Relaxed structures from a DFT study of Ag at the coincidence interface of Mo(110) with Ti(0001)

They can include metastable forms and reference structures, such as a clean host or a free molecule. Learned potentials proposed many of the starting structures, and made any amorphous part.

A periodic cell (AgMo90Ti56), relaxed in r2SCAN with the first 29 atoms held:
147
Lattice="0 7.7175 0 -13.6428 0 0 -0.4604 0.2847 22.5876" pbc="T T T"
Ti -8.291 3.054 19.287
Ti -9.329 5.986 19.28
Ti -10.351 1.197 19.369
Ti -13.25 1.734 19.386
Ti -2.464 1.994 19.376
Ti -5.329 2.305 19.384
Ti -11.328 4.028 19.397
Ti -0.557 4.403 19.378
Ti -3.414 4.654 19.372
Ti -6.286 5.035 19.383
Ti -12.299 6.763 19.404
Ti -1.513 7.059 19.379
Ti -4.371 7.33 19.373
Ti -7.268 7.846 19.357
Mo -0.627 0.633 21.62
Mo -8.83 0.688 21.631
Mo -3.367 0.73 21.611
Mo -9.736 3.237 21.642
Mo -1.538 3.235 21.611
Mo -4.283 3.332 21.618
Mo -13.357 5.752 21.632
Mo -2.453 5.841 21.608
Mo -7.922 5.859 21.638
Mo -5.194 5.923 21.632
Mo -11.559 0.61 21.684
Mo -6.092 0.772 21.662
Mo -12.452 3.169 21.651
Mo -7.003 3.317 21.664
Mo -10.648 5.784 21.671
Mo -4.743 1.713 1.247
Mo -2.013 1.696 1.228
Mo -2.922 4.277 1.228
Mo -0.193 4.252 1.236
Mo -1.103 6.832 1.23
Mo -3.834 6.854 1.237
Mo -12.927 1.677 1.25
Mo -10.183 1.667 1.284
Mo -7.475 1.711 1.294
Mo -11.097 4.238 1.268
Mo -8.376 4.267 1.301
Mo -5.656 4.292 1.257
Mo -12.015 6.817 1.261
Mo -9.278 6.821 1.3
Mo -6.568 6.864 1.274
Mo -11.125 0.408 3.484
Mo -8.385 0.41 3.49
Mo -5.654 0.412 3.483
Mo -2.934 0.415 3.468
Mo -0.213 0.405 3.469
Mo -12.035 2.976 3.474
Mo -9.302 2.984 3.491
Mo -6.562 2.982 3.489
Mo -3.843 2.99 3.472
Mo -1.122 2.982 3.467
Mo -12.944 5.546 3.471
Mo -10.214 5.556 3.487
Mo -7.471 5.553 3.491
Mo -4.748 5.562 3.473
Mo -2.029 5.556 3.463
Mo -12.962 1.696 5.7
Mo -10.224 1.697 5.705
Mo -7.491 1.702 5.716
Mo -4.767 1.704 5.715
Mo -2.045 1.698 5.705
Mo -11.136 4.269 5.708
Mo -8.401 4.272 5.71
Mo -5.675 4.275 5.72
Mo -2.952 4.273 5.706
Mo -0.23 4.269 5.698
Mo -12.051 6.841 5.7
Mo -9.313 6.842 5.713
Mo -6.582 6.848 5.715
Mo -3.86 6.847 5.711
Mo -1.137 6.844 5.702
Mo -11.146 0.408 7.917
Mo -8.41 0.428 7.918
Mo -5.694 0.424 7.947
Mo -2.966 0.416 7.936
Mo -0.235 0.402 7.919
Mo -12.061 2.977 7.901
Mo -9.322 2.992 7.926
Mo -6.603 3.004 7.947
Mo -3.879 2.99 7.942
Mo -1.149 2.982 7.922
Mo -12.968 5.56 7.915
Mo -10.237 5.56 7.917
Mo -7.511 5.565 7.941
Mo -4.785 5.569 7.942
Mo -2.06 5.558 7.928
Mo -12.976 1.665 10.109
Mo -10.246 1.696 10.129
Mo -2.072 1.693 10.132
Mo -11.163 4.248 10.07
Mo -8.446 4.304 10.147
Mo -2.986 4.28 10.138
Mo -0.259 4.26 10.115
Mo -12.061 6.816 10.12
Mo -1.163 6.825 10.13
Mo -9.34 6.863 10.107
Mo -3.891 6.865 10.146
Mo -7.53 1.747 10.165
Mo -4.8 1.731 10.151
Mo -5.715 4.317 10.161
Mo -6.623 6.886 10.156
Ti -12.153 2.869 12.246
Ti -13.853 0.32 12.315
Ti -13.046 5.424 12.322
Ti -11.165 0.436 12.361
Ti -2.959 0.421 12.389
Ti -5.72 0.527 12.397
Ti -8.452 0.574 12.374
Ti -1.146 2.934 12.351
Ti -9.445 3.034 12.413
Ti -3.887 3.029 12.389
Ti -6.673 3.149 12.421
Ti -2.076 5.513 12.39
Ag -10.375 5.574 12.427
Ti -4.831 5.632 12.408
Ti -7.598 5.733 12.394
Ti -13.118 1.578 14.685
Ti -2.409 1.988 14.725
Ti -5.271 2.378 14.746
Ti -0.454 4.332 14.72
Ti -3.386 4.661 14.748
Ti -12.203 6.615 14.736
Ti -1.419 7.026 14.714
Ti -4.312 7.373 14.748
Ti -10.203 1.168 14.836
Ti -11.254 3.819 14.775
Ti -6.288 5.113 14.751
Ti -7.203 7.858 14.806
Ti -8.156 2.977 14.896
Ti -9.192 5.949 14.875
Ti -2.84 0.35 17.046
Ti -0.913 2.643 17.019
Ti -9.692 4.075 17.037
Ti -1.882 5.37 17.029
Ti -10.73 6.993 17.042
Ti -13.599 7.631 17.046
Ti -5.697 0.759 17.057
Ti -8.592 1.197 17.085
Ti -11.693 2.121 17.064
Ti -3.793 3.042 17.062
Ti -6.594 3.472 17.078
Ti -12.614 4.9 17.063
Ti -4.757 5.757 17.05
Ti -7.569 6.176 17.089

A periodic cell (AgMo89Ti56), relaxed in r2SCAN with the first 29 atoms held:
146
Lattice="0 7.7175 0 -13.6428 0 0 -0.4604 0.2847 22.5876" pbc="T T T"
Ti -8.291 3.054 19.287
Ti -9.329 5.986 19.28
Ti -10.351 1.197 19.369
Ti -13.25 1.734 19.386
Ti -2.464 1.994 19.376
Ti -5.329 2.305 19.384
Ti -11.328 4.028 19.397
Ti -0.557 4.403 19.378
Ti -3.414 4.654 19.372
Ti -6.286 5.035 19.383
Ti -12.299 6.763 19.404
Ti -1.513 7.059 19.379
Ti -4.371 7.33 19.373
Ti -7.268 7.846 19.357
Mo -0.627 0.633 21.62
Mo -8.83 0.688 21.631
Mo -3.367 0.73 21.611
Mo -9.736 3.237 21.642
Mo -1.538 3.235 21.611
Mo -4.283 3.332 21.618
Mo -13.357 5.752 21.632
Mo -2.453 5.841 21.608
Mo -7.922 5.859 21.638
Mo -5.194 5.923 21.632
Mo -11.559 0.61 21.684
Mo -6.092 0.772 21.662
Mo -12.452 3.169 21.651
Mo -7.003 3.317 21.664
Mo -10.648 5.784 21.671
Mo -1.997 1.695 1.232
Mo -2.907 4.275 1.232
Mo -0.177 4.251 1.239
Mo -1.088 6.832 1.233
Mo -3.816 6.852 1.24
Mo -12.911 1.677 1.251
Mo -10.168 1.668 1.285
Mo -7.459 1.711 1.296
Mo -4.727 1.711 1.251
Mo -11.081 4.239 1.27
Mo -8.361 4.268 1.304
Mo -5.639 4.289 1.257
Mo -11.999 6.816 1.263
Mo -9.263 6.823 1.3
Mo -6.551 6.863 1.277
Mo -11.096 0.406 3.491
Mo -8.356 0.41 3.493
Mo -5.621 0.411 3.485
Mo -2.902 0.412 3.475
Mo -0.183 0.401 3.475
Mo -12.006 2.973 3.481
Mo -9.274 2.983 3.497
Mo -6.529 2.982 3.491
Mo -3.809 2.99 3.478
Mo -1.091 2.979 3.473
Mo -12.917 5.542 3.473
Mo -10.187 5.554 3.494
Mo -7.44 5.554 3.488
Mo -4.715 5.561 3.481
Mo -1.995 5.553 3.473
Mo -12.919 1.699 5.714
Mo -10.183 1.696 5.708
Mo -7.444 1.696 5.717
Mo -4.714 1.7 5.72
Mo -1.995 1.694 5.717
Mo -11.101 4.273 5.712
Mo -8.351 4.268 5.702
Mo -5.626 4.275 5.721
Mo -2.901 4.27 5.716
Mo -0.177 4.263 5.721
Mo -12.012 6.843 5.702
Mo -9.265 6.835 5.713
Mo -3.807 6.842 5.717
Mo -1.088 6.838 5.716
Mo -6.54 6.851 5.726
Mo -11.095 0.379 7.895
Mo -5.624 0.424 7.941
Mo -0.179 0.388 7.946
Mo -8.386 0.453 7.935
Mo -11.975 2.947 7.937
Mo -9.266 3.021 7.889
Mo -6.533 3.01 7.939
Mo -1.086 2.975 7.945
Mo -12.905 5.533 7.935
Mo -10.183 5.558 7.896
Mo -7.454 5.584 7.932
Mo -2.899 0.408 7.96
Mo -3.809 2.991 7.958
Mo -1.994 5.547 7.959
Mo -4.715 5.57 7.955
Mo -12.986 1.634 10.113
Mo -7.373 1.772 10.1
Mo -13.806 4.206 10.145
Mo -8.37 4.282 10.129
Mo -11.113 4.354 10.143
Mo -5.635 4.356 10.149
Mo -11.983 6.84 10.137
Mo -9.233 6.774 10.147
Mo -6.553 6.917 10.134
Ag -10.178 1.708 10.239
Mo -4.718 1.743 10.163
Mo -2.002 1.666 10.168
Mo -2.903 4.258 10.174
Mo -1.079 6.767 10.165
Mo -3.817 6.87 10.171
Ti -2.891 0.384 12.417
Ti -5.746 0.638 12.413
Ti -8.611 1.149 12.419
Ti -11.775 2.24 12.431
Ti -0.991 2.758 12.425
Ti -3.844 3.041 12.415
Ti -6.704 3.323 12.379
Ti -12.712 5.038 12.423
Ti -1.939 5.442 12.417
Ti -4.797 5.691 12.412
Ti -7.672 6.088 12.419
Ti -13.651 7.805 12.405
Ti -9.658 4.112 12.526
Ti -10.715 6.996 12.533
Ti -7.331 0.248 14.709
Ti -10.335 1.08 14.675
Ti -2.479 2.009 14.739
Ti -5.368 2.444 14.707
Ti -8.292 3.056 14.715
Ti -11.352 3.838 14.72
Ti -0.555 4.31 14.74
Ti -3.44 4.709 14.74
Ti -6.356 5.186 14.696
Ti -1.507 7.03 14.727
Ti -4.404 7.422 14.729
Ti -13.246 1.588 14.756
Ti -9.298 5.934 14.752
Ti -12.323 6.576 14.752
Ti -5.75 0.781 17.046
Ti -6.684 3.502 17.04
Ti -1.91 5.38 17.05
Ti -2.877 0.358 17.054
Ti -8.659 1.28 17.072
Ti -11.659 2.112 17.085
Ti -0.953 2.658 17.064
Ti -3.845 3.057 17.058
Ti -9.686 4.126 17.056
Ti -12.626 4.887 17.091
Ti -4.801 5.769 17.053
Ti -7.631 6.236 17.062
Ti -10.71 7.023 17.071
Ti -13.63 7.634 17.082

A periodic cell (AgMo89Ti56), relaxed in r2SCAN with the first 29 atoms held:
146
Lattice="0 7.7175 0 -13.6428 0 0 -0.4604 0.2847 22.5876" pbc="T T T"
Ti -8.291 3.054 19.287
Ti -9.329 5.986 19.28
Ti -10.351 1.197 19.369
Ti -13.25 1.734 19.386
Ti -2.464 1.994 19.376
Ti -5.329 2.305 19.384
Ti -11.328 4.028 19.397
Ti -0.557 4.403 19.378
Ti -3.414 4.654 19.372
Ti -6.286 5.035 19.383
Ti -12.299 6.763 19.404
Ti -1.513 7.059 19.379
Ti -4.371 7.33 19.373
Ti -7.268 7.846 19.357
Mo -0.627 0.633 21.62
Mo -8.83 0.688 21.631
Mo -3.367 0.73 21.611
Mo -9.736 3.237 21.642
Mo -1.538 3.235 21.611
Mo -4.283 3.332 21.618
Mo -13.357 5.752 21.632
Mo -2.453 5.841 21.608
Mo -7.922 5.859 21.638
Mo -5.194 5.923 21.632
Mo -11.559 0.61 21.684
Mo -6.092 0.772 21.662
Mo -12.452 3.169 21.651
Mo -7.003 3.317 21.664
Mo -10.648 5.784 21.671
Mo -4.723 1.707 1.248
Mo -1.995 1.692 1.232
Mo -0.175 4.25 1.238
Mo -2.905 4.272 1.232
Mo -3.814 6.849 1.24
Mo -1.085 6.828 1.235
Mo -12.909 1.673 1.252
Mo -10.165 1.665 1.285
Mo -7.457 1.707 1.295
Mo -11.08 4.235 1.27
Mo -8.361 4.265 1.303
Mo -5.638 4.287 1.259
Mo -11.997 6.813 1.263
Mo -9.26 6.819 1.302
Mo -6.55 6.86 1.275
Mo -11.094 0.4 3.489
Mo -8.354 0.403 3.494
Mo -5.618 0.407 3.486
Mo -2.897 0.409 3.475
Mo -0.178 0.397 3.476
Mo -12.003 2.967 3.478
Mo -9.269 2.978 3.496
Mo -6.524 2.978 3.485
Mo -3.804 2.984 3.477
Mo -1.085 2.972 3.474
Mo -12.911 5.538 3.478
Mo -7.437 5.548 3.492
Mo -1.991 5.548 3.473
Mo -10.182 5.55 3.495
Mo -4.71 5.554 3.478
Mo -12.906 1.684 5.72
Mo -10.182 1.693 5.711
Mo -7.435 1.691 5.705
Mo -4.709 1.693 5.718
Mo -1.988 1.687 5.715
Mo -11.095 4.262 5.704
Mo -8.347 4.258 5.713
Mo -5.625 4.271 5.726
Mo -2.894 4.259 5.715
Mo -0.175 4.259 5.714
Mo -12.002 6.837 5.716
Mo -9.263 6.833 5.706
Mo -6.526 6.835 5.717
Mo -3.799 6.834 5.716
Mo -1.082 6.829 5.716
Mo -11.056 0.37 7.931
Mo -8.344 0.449 7.887
Mo -5.612 0.422 7.941
Mo -0.168 0.389 7.941
Mo -11.987 2.955 7.922
Mo -9.271 2.985 7.901
Mo -6.531 2.998 7.937
Mo -12.901 5.519 7.942
Mo -10.179 5.529 7.9
Mo -7.465 5.593 7.939
Mo -4.706 5.555 7.944
Mo -2.893 0.401 7.959
Mo -3.799 2.981 7.957
Mo -1.078 2.96 7.954
Mo -1.982 5.537 7.958
Mo -12.899 1.624 10.124
Mo -7.455 1.709 10.117
Mo -10.193 1.804 10.146
Mo -8.315 4.227 10.125
Mo -5.64 4.32 10.143
Mo -12.073 6.784 10.124
Mo -6.465 6.905 10.106
Mo -1.985 1.647 10.173
Mo -4.721 1.748 10.158
Mo -13.808 4.167 10.152
Mo -11.058 4.281 10.153
Mo -2.899 4.259 10.171
Mo -1.082 6.775 10.166
Ag -9.263 6.878 10.241
Mo -3.799 6.85 10.167
Ti -2.901 0.387 12.417
Ti -5.763 0.645 12.381
Ti -11.735 2.256 12.437
Ti -0.986 2.769 12.415
Ti -3.848 3.034 12.41
Ti -6.71 3.367 12.404
Ti -12.705 5.084 12.414
Ti -1.95 5.439 12.419
Ti -4.809 5.691 12.412
Ti -7.668 6.092 12.372
Ti -13.687 7.782 12.43
Ti -8.706 1.314 12.494
Ti -9.723 4.158 12.542
Ti -10.795 7.11 12.507
Ti -7.339 0.271 14.694
Ti -10.366 1.093 14.729
Ti -13.254 1.596 14.746
Ti -2.484 2.016 14.736
Ti -5.386 2.457 14.697
Ti -8.299 3.103 14.736
Ti -11.38 3.85 14.744
Ti -0.564 4.325 14.736
Ti -3.457 4.717 14.732
Ti -6.381 5.216 14.692
Ti -9.334 5.998 14.693
Ti -1.532 7.034 14.739
Ti -4.415 7.445 14.72
Ti -12.324 6.588 14.768
Ti -5.763 0.786 17.039
Ti -6.677 3.514 17.046
Ti -4.806 5.783 17.048
Ti -7.649 6.247 17.049
Ti -2.89 0.366 17.055
Ti -8.659 1.289 17.07
Ti -11.67 2.121 17.09
Ti -0.955 2.666 17.059
Ti -3.851 3.063 17.056
Ti -9.698 4.16 17.055
Ti -12.65 4.897 17.097
Ti -1.919 5.38 17.054
Ti -10.707 7.024 17.082
Ti -13.635 7.649 17.085

A periodic cell (AgMo89Ti56), relaxed in r2SCAN with the first 29 atoms held:
146
Lattice="0 7.7175 0 -13.6428 0 0 -0.4604 0.2847 22.5876" pbc="T T T"
Ti -8.291 3.054 19.287
Ti -9.329 5.986 19.28
Ti -10.351 1.197 19.369
Ti -13.25 1.734 19.386
Ti -2.464 1.994 19.376
Ti -5.329 2.305 19.384
Ti -11.328 4.028 19.397
Ti -0.557 4.403 19.378
Ti -3.414 4.654 19.372
Ti -6.286 5.035 19.383
Ti -12.299 6.763 19.404
Ti -1.513 7.059 19.379
Ti -4.371 7.33 19.373
Ti -7.268 7.846 19.357
Mo -0.627 0.633 21.62
Mo -8.83 0.688 21.631
Mo -3.367 0.73 21.611
Mo -9.736 3.237 21.642
Mo -1.538 3.235 21.611
Mo -4.283 3.332 21.618
Mo -13.357 5.752 21.632
Mo -2.453 5.841 21.608
Mo -7.922 5.859 21.638
Mo -5.194 5.923 21.632
Mo -11.559 0.61 21.684
Mo -6.092 0.772 21.662
Mo -12.452 3.169 21.651
Mo -7.003 3.317 21.664
Mo -10.648 5.784 21.671
Mo -1.999 1.698 1.23
Mo -2.908 4.277 1.232
Mo -0.178 4.252 1.239
Mo -1.088 6.832 1.234
Mo -3.817 6.854 1.239
Mo -12.912 1.678 1.251
Mo -10.17 1.67 1.285
Mo -7.46 1.712 1.296
Mo -4.728 1.713 1.25
Mo -11.083 4.24 1.27
Mo -8.363 4.27 1.304
Mo -5.642 4.292 1.26
Mo -12 6.818 1.262
Mo -9.263 6.824 1.301
Mo -6.552 6.863 1.275
Mo -11.1 0.408 3.49
Mo -8.359 0.413 3.489
Mo -5.625 0.415 3.486
Mo -2.905 0.414 3.474
Mo -0.187 0.403 3.471
Mo -12.007 2.977 3.483
Mo -9.275 2.987 3.495
Mo -6.533 2.984 3.49
Mo -3.812 2.99 3.478
Mo -1.094 2.98 3.473
Mo -12.918 5.546 3.477
Mo -10.191 5.556 3.495
Mo -7.444 5.556 3.494
Mo -4.719 5.564 3.481
Mo -2.001 5.557 3.472
Mo -12.924 1.701 5.702
Mo -10.183 1.695 5.712
Mo -7.455 1.708 5.723
Mo -4.719 1.705 5.718
Mo -1.998 1.699 5.716
Mo -11.102 4.274 5.708
Mo -8.361 4.27 5.716
Mo -5.63 4.28 5.722
Mo -2.906 4.274 5.715
Mo -0.189 4.275 5.712
Mo -12.016 6.849 5.712
Mo -9.269 6.844 5.703
Mo -3.811 6.85 5.715
Mo -1.087 6.839 5.722
Mo -6.541 6.85 5.72
Mo -11.092 0.407 7.903
Mo -8.373 0.438 7.918
Mo -5.629 0.434 7.945
Mo -0.179 0.396 7.944
Mo -12.014 2.947 7.893
Mo -9.303 3.02 7.932
Mo -6.542 3.006 7.935
Mo -1.095 2.972 7.947
Mo -12.892 5.522 7.946
Mo -10.181 5.58 7.896
Mo -7.458 5.592 7.935
Mo -2.002 5.557 7.948
Mo -2.908 0.414 7.959
Mo -3.814 2.994 7.958
Mo -4.725 5.574 7.952
Mo -10.149 1.596 10.149
Mo -12.899 1.686 10.129
Mo -7.452 1.768 10.111
Mo -0.246 4.213 10.121
Mo -8.28 4.326 10.122
Mo -12.033 6.885 10.127
Mo -6.542 6.946 10.13
Mo -1.993 1.658 10.17
Mo -4.73 1.759 10.164
Ag -11.087 4.243 10.25
Mo -5.635 4.345 10.154
Mo -2.919 4.276 10.168
Mo -9.287 6.836 10.152
Mo -1.075 6.801 10.157
Mo -3.819 6.868 10.17
Ti -2.887 0.388 12.413
Ti -5.748 0.646 12.401
Ti -8.659 1.187 12.446
Ti -0.948 2.778 12.405
Ti -3.832 3.041 12.413
Ti -6.69 3.326 12.409
Ti -12.728 5.029 12.38
Ti -1.935 5.439 12.416
Ti -4.792 5.7 12.413
Ti -7.662 6.054 12.393
Ti -13.669 7.767 12.415
Ti -11.68 2.113 12.488
Ti -9.581 4.043 12.528
Ti -10.637 6.961 12.539
Ti -7.32 0.234 14.704
Ti -13.247 1.579 14.75
Ti -2.457 2.012 14.726
Ti -5.353 2.432 14.715
Ti -8.272 3.032 14.742
Ti -11.338 3.829 14.667
Ti -0.547 4.31 14.74
Ti -3.437 4.709 14.736
Ti -6.349 5.181 14.697
Ti -12.31 6.567 14.724
Ti -1.51 7.02 14.732
Ti -4.399 7.423 14.732
Ti -10.311 1.042 14.754
Ti -9.283 5.906 14.754
Ti -2.872 0.363 17.048
Ti -5.751 0.774 17.046
Ti -6.67 3.502 17.048
Ti -8.642 1.267 17.08
Ti -11.667 2.117 17.089
Ti -0.951 2.649 17.063
Ti -3.832 3.054 17.058
Ti -9.689 4.115 17.067
Ti -12.617 4.883 17.079
Ti -1.909 5.374 17.052
Ti -4.794 5.767 17.052
Ti -7.629 6.232 17.058
Ti -10.709 7.003 17.073
Ti -13.613 7.627 17.077

A periodic cell (AgMo89Ti56), relaxed in r2SCAN with the first 29 atoms held:
146
Lattice="0 7.7175 0 -13.6428 0 0 -0.4604 0.2847 22.5876" pbc="T T T"
Ti -8.291 3.054 19.287
Ti -9.329 5.986 19.28
Ti -10.351 1.197 19.369
Ti -13.25 1.734 19.386
Ti -2.464 1.994 19.376
Ti -5.329 2.305 19.384
Ti -11.328 4.028 19.397
Ti -0.557 4.403 19.378
Ti -3.414 4.654 19.372
Ti -6.286 5.035 19.383
Ti -12.299 6.763 19.404
Ti -1.513 7.059 19.379
Ti -4.371 7.33 19.373
Ti -7.268 7.846 19.357
Mo -0.627 0.633 21.62
Mo -8.83 0.688 21.631
Mo -3.367 0.73 21.611
Mo -9.736 3.237 21.642
Mo -1.538 3.235 21.611
Mo -4.283 3.332 21.618
Mo -13.357 5.752 21.632
Mo -2.453 5.841 21.608
Mo -7.922 5.859 21.638
Mo -5.194 5.923 21.632
Mo -11.559 0.61 21.684
Mo -6.092 0.772 21.662
Mo -12.452 3.169 21.651
Mo -7.003 3.317 21.664
Mo -10.648 5.784 21.671
Mo -12.91 1.675 1.25
Mo -1.994 1.692 1.231
Mo -0.174 4.249 1.24
Mo -2.905 4.273 1.233
Mo -3.813 6.848 1.238
Mo -1.086 6.829 1.235
Mo -10.165 1.665 1.285
Mo -7.457 1.708 1.294
Mo -4.725 1.708 1.252
Mo -11.079 4.235 1.268
Mo -8.359 4.264 1.305
Mo -5.638 4.287 1.258
Mo -11.997 6.813 1.263
Mo -9.259 6.819 1.301
Mo -6.549 6.861 1.275
Mo -11.094 0.401 3.484
Mo -8.352 0.403 3.495
Mo -5.615 0.408 3.481
Mo -2.898 0.409 3.474
Mo -0.177 0.395 3.475
Mo -12 2.969 3.482
Mo -9.267 2.981 3.496
Mo -6.524 2.977 3.49
Mo -3.802 2.984 3.475
Mo -1.086 2.973 3.473
Mo -12.909 5.539 3.476
Mo -10.182 5.55 3.494
Mo -7.437 5.548 3.494
Mo -4.711 5.556 3.483
Mo -1.991 5.55 3.473
Mo -12.911 1.69 5.71
Mo -10.179 1.688 5.704
Mo -7.436 1.691 5.716
Mo -4.715 1.697 5.726
Mo -1.987 1.684 5.714
Mo -11.089 4.266 5.716
Mo -8.347 4.263 5.708
Mo -5.615 4.266 5.717
Mo -2.893 4.259 5.716
Mo -0.174 4.259 5.714
Mo -11.996 6.829 5.72
Mo -9.267 6.837 5.708
Mo -6.527 6.841 5.715
Mo -3.8 6.836 5.718
Mo -1.081 6.828 5.713
Mo -11.08 0.393 7.902
Mo -8.365 0.423 7.917
Mo -5.614 0.42 7.947
Mo -0.166 0.384 7.944
Mo -11.987 2.95 7.924
Mo -9.279 2.976 7.904
Mo -6.55 3.02 7.946
Mo -3.794 2.978 7.949
Mo -1.072 2.961 7.95
Mo -12.896 5.528 7.936
Mo -10.144 5.533 7.936
Mo -7.425 5.602 7.893
Mo -2.889 0.401 7.959
Mo -1.982 5.539 7.959
Mo -4.704 5.563 7.953
Mo -12.908 1.604 10.122
Mo -7.396 1.717 10.086
Mo -5.564 4.327 10.124
Mo -11.991 6.799 10.119
Mo -6.569 6.875 10.142
Mo -9.282 6.966 10.136
Mo -10.145 1.744 10.154
Mo -4.725 1.723 10.153
Mo -1.985 1.654 10.169
Mo -13.811 4.185 10.154
Mo -2.885 4.246 10.17
Mo -11.157 4.251 10.163
Ag -8.354 4.328 10.245
Mo -1.072 6.765 10.165
Mo -3.81 6.862 10.168
Ti -6.702 3.341 12.346
Ti -2.895 0.377 12.411
Ti -5.754 0.659 12.411
Ti -8.655 1.207 12.425
Ti -11.731 2.273 12.438
Ti -0.992 2.759 12.421
Ti -3.855 3.027 12.408
Ti -12.72 5.052 12.435
Ti -1.947 5.441 12.418
Ti -4.814 5.685 12.39
Ti -13.668 7.79 12.404
Ti -7.72 6.165 12.479
Ti -10.71 7.062 12.489
Ti -9.78 4.176 12.561
Ti -7.338 0.273 14.71
Ti -10.357 1.097 14.722
Ti -13.255 1.59 14.746
Ti -2.493 2.01 14.732
Ti -5.392 2.456 14.697
Ti -8.302 3.096 14.683
Ti -0.575 4.322 14.744
Ti -3.451 4.719 14.731
Ti -6.374 5.19 14.69
Ti -9.342 5.967 14.747
Ti -12.318 6.588 14.748
Ti -1.52 7.029 14.732
Ti -4.423 7.429 14.715
Ti -11.39 3.841 14.774
Ti -5.752 0.786 17.047
Ti -6.693 3.507 17.034
Ti -4.81 5.776 17.046
Ti -2.889 0.362 17.051
Ti -8.662 1.301 17.062
Ti -11.682 2.112 17.094
Ti -0.955 2.661 17.059
Ti -3.851 3.067 17.053
Ti -9.684 4.134 17.065
Ti -12.651 4.905 17.099
Ti -1.926 5.38 17.055
Ti -7.64 6.243 17.059
Ti -10.715 7.021 17.071
Ti -13.634 7.644 17.08

A periodic cell (AgMo89Ti56), relaxed in r2SCAN with the first 29 atoms held:
146
Lattice="0 7.7175 0 -13.6428 0 0 -0.4604 0.2847 22.5876" pbc="T T T"
Ti -8.291 3.054 19.287
Ti -9.329 5.986 19.28
Ti -10.351 1.197 19.369
Ti -13.25 1.734 19.386
Ti -2.464 1.994 19.376
Ti -5.329 2.305 19.384
Ti -11.328 4.028 19.397
Ti -0.557 4.403 19.378
Ti -3.414 4.654 19.372
Ti -6.286 5.035 19.383
Ti -12.299 6.763 19.404
Ti -1.513 7.059 19.379
Ti -4.371 7.33 19.373
Ti -7.268 7.846 19.357
Mo -0.627 0.633 21.62
Mo -8.83 0.688 21.631
Mo -3.367 0.73 21.611
Mo -9.736 3.237 21.642
Mo -1.538 3.235 21.611
Mo -4.283 3.332 21.618
Mo -13.357 5.752 21.632
Mo -2.453 5.841 21.608
Mo -7.922 5.859 21.638
Mo -5.194 5.923 21.632
Mo -11.559 0.61 21.684
Mo -6.092 0.772 21.662
Mo -12.452 3.169 21.651
Mo -7.003 3.317 21.664
Mo -10.648 5.784 21.671
Mo -12.912 1.678 1.25
Mo -4.728 1.713 1.249
Mo -1.997 1.696 1.233
Mo -2.909 4.277 1.23
Mo -0.178 4.252 1.239
Mo -1.088 6.832 1.234
Mo -3.817 6.853 1.24
Mo -10.169 1.669 1.285
Mo -7.459 1.711 1.294
Mo -11.085 4.24 1.27
Mo -8.363 4.269 1.304
Mo -5.642 4.291 1.259
Mo -12.001 6.818 1.264
Mo -9.264 6.825 1.3
Mo -6.553 6.864 1.277
Mo -11.103 0.406 3.49
Mo -8.36 0.412 3.494
Mo -5.625 0.414 3.486
Mo -2.908 0.415 3.473
Mo -0.186 0.404 3.474
Mo -12.009 2.976 3.483
Mo -9.275 2.987 3.49
Mo -6.534 2.985 3.49
Mo -3.811 2.99 3.477
Mo -1.096 2.978 3.469
Mo -12.917 5.546 3.479
Mo -10.19 5.557 3.493
Mo -7.446 5.555 3.491
Mo -4.719 5.561 3.481
Mo -1.999 5.554 3.474
Mo -12.924 1.702 5.713
Mo -10.185 1.699 5.704
Mo -7.45 1.701 5.712
Mo -4.72 1.707 5.716
Mo -1.992 1.694 5.724
Mo -11.097 4.268 5.709
Mo -8.367 4.277 5.719
Mo -5.63 4.28 5.718
Mo -2.905 4.273 5.718
Mo -0.187 4.269 5.707
Mo -12.015 6.844 5.707
Mo -9.275 6.84 5.714
Mo -3.812 6.848 5.716
Mo -1.098 6.845 5.712
Mo -6.541 6.851 5.72
Mo -11.081 0.421 7.902
Mo -8.374 0.442 7.921
Mo -5.634 0.431 7.942
Mo -11.996 2.972 7.92
Mo -9.28 3 7.902
Mo -6.542 3.011 7.934
Mo -12.93 5.51 7.895
Mo -10.214 5.576 7.936
Mo -7.461 5.584 7.931
Mo -13.803 0.376 7.954
Mo -2.912 0.417 7.951
Mo -3.817 2.994 7.957
Mo -1.093 2.973 7.953
Mo -2.002 5.55 7.956
Mo -4.724 5.573 7.955
Mo -12.955 1.687 10.107
Mo -7.439 1.788 10.098
Mo -11.059 4.154 10.145
Mo -8.36 4.309 10.118
Mo -1.147 6.794 10.14
Mo -6.543 6.931 10.14
Mo -10.2 1.659 10.157
Mo -1.989 1.684 10.164
Mo -4.731 1.752 10.162
Mo -13.792 4.247 10.151
Mo -2.905 4.265 10.174
Mo -5.642 4.355 10.152
Ag -11.999 6.793 10.237
Mo -9.193 6.864 10.161
Mo -3.833 6.879 10.166
Ti -2.879 0.392 12.41
Ti -5.743 0.649 12.407
Ti -8.634 1.144 12.408
Ti -0.979 2.758 12.421
Ti -3.837 3.044 12.408
Ti -6.694 3.33 12.382
Ti -1.906 5.457 12.408
Ti -4.788 5.696 12.411
Ti -7.663 6.045 12.416
Ti -13.665 7.778 12.363
Ti -11.697 2.176 12.466
Ti -9.676 4.082 12.512
Ti -12.653 4.959 12.468
Ti -10.583 6.955 12.562
Ti -7.331 0.236 14.697
Ti -10.314 1.063 14.746
Ti -13.246 1.579 14.731
Ti -2.473 2.007 14.734
Ti -5.362 2.441 14.714
Ti -8.272 3.044 14.719
Ti -0.55 4.308 14.748
Ti -3.424 4.714 14.729
Ti -6.336 5.179 14.704
Ti -12.309 6.576 14.689
Ti -1.5 7.03 14.724
Ti -4.399 7.424 14.727
Ti -11.335 3.819 14.756
Ti -9.277 5.895 14.777
Ti -2.874 0.36 17.049
Ti -5.748 0.775 17.042
Ti -6.68 3.501 17.042
Ti -8.643 1.274 17.067
Ti -11.676 2.11 17.092
Ti -0.943 2.649 17.059
Ti -3.836 3.062 17.053
Ti -9.673 4.101 17.063
Ti -12.625 4.9 17.094
Ti -1.914 5.375 17.053
Ti -4.788 5.767 17.054
Ti -7.621 6.238 17.062
Ti -10.716 7.005 17.076
Ti -13.613 7.631 17.067
